DFT results

the (001) HfVO4 surface (No. 14) (14.6 Å thick film) was studied in vdW-DF (remark: doubtful: the gap is so narrow that the bands may be crossed or inverted), where its calculated energy gap equals 0.07 eV.

Within DFT (PBEsol), Pt6CuAgZn (No. 42) is found to have a N(E) within ~0.4 eV of EF of 0.885 states/eV per atom and an enthalpy of mixing ΔH_mix from the Fmmm end members Pt6Cu2Zn and Pt6Ag2Zn of 14.52 meV atom⁻¹.

The (010) surface of LaIrIn2 (Cmcm) (10.2 Å film) was studied in hybrid DFT (HSE06), where its workfunction equals 3.17 eV.

Within r²SCAN+D3(BJ)-ATM, the (100) Ti3Ru4Al surface (No. 139) (6.4 Å thick film) is found to have a N(E) within ~0.2 eV of EF of 0.718 states/eV per atom.

Within DFT (r2SCAN), Tl2GeF6 (Fm-3m) is found to have a hole effective mass mh* harmonically averaged over directions of 1.308 mₑ.

Within DFT (PBEsol), a (100) film of BaSr8Ca4 (about 7 Å thick (on the ordered crystal's own axes)) is found to have a N(E) within ~0.2 eV of EF of 1.364 states/eV per atom.

A V_U (q = 0) center (site 1 of 2) in ordered Sr0.5Ca0.5UO4 (No. 10) (24-atom host supercell) was studied in PBEsol+SOC, where its total spin moment per cell equals 1.997 Bohr magnetons, its maximum spin magnetic moment on a single atom equals 0.703 Bohr magnetons and its magnitude of the largest atomic orbital magnetic moment equals 0.014 Bohr magnetons.

MoP (No. 62) was studied in DFT (PBEsol), where its N(E) within ~0.4 eV of EF equals 0.567 states/eV per atom, its GH equals 125.5 GPa, its modulus of elasticity (Hill average) equals 316.8 GPa, its ν_VRH equals 0.262, its vL (polycrystal) equals 7.233 km/s and its vt (polycrystal) equals 4.106 km/s.

The (110) surface of TiB (Pnma) (6.8 Å film) was studied in MACE-MPA-0 (machine-learned potential), where its E_surf equals 3.18 J/m2.

A W_Mo center in TaMoSi2C4 (No. 156) (1/4 substitution) was studied in hybrid DFT (HSE06), where its N(E) within ~0.4 eV of EF equals 0.254 states/eV per atom.

the (110) MoCo3Al2 surface (No. 123) (9.7 Å thick film) was studied in MACE-MPA-0 (machine-learned potential), where its E_surf equals 2.27 J/m2.

Within hybrid DFT (HSE06), a V_Zn (q = 0) center (site 4 of 7) in ordered Hg0.125Zn0.875S0.5Te0.5 (No. 156) (48-atom host supercell) is found to have a calculated largest energy gap near the Fermi level of 0.565 eV and a calculated electronic gap between occupied and empty levels of 0.000 eV.

the (0001) ScIr2Ga4 surface (No. 166) (20.7 Å thick film) was studied in TASK, where its N(E) within ~0.2 eV of EF equals 0.421 states/eV per atom.

Within HSE12, the (110) Y5IrZn4 surface (No. 123) (7.4 Å thick film) is found to have a workfunction of 3.59 eV.

Within DFT (r2SCAN), BaZnAlSi2 (No. 119) is found to have a N(E) within ~0.2 eV of EF of 0.372 states/eV per atom.

An Ag_Ir center in IrIn6 (No. 123) (1/4 substitution) was studied in DFT (r2SCAN) (remark: doubtful), where its energy of substitution equals 0.80 eV.